Simulation summary

When PrAu5Zn intermetallic (space group #131) is calculated with DFT-r2SCAN, the E_f is -0.49 eV per atom.